Computed values

Calculations on Hf2TiZrN4 (space group P2/m) with r2SCAN yield a cell volume per atom of 11.3 Å³ per atom.
With PBEsol, we obtain for OSbTe (space group No. 139) (remark: doubtful: two programs disagree under PBEsol) a lowest zone-centre optic mode frequency (negative when imaginary) of -78.27 cm⁻¹.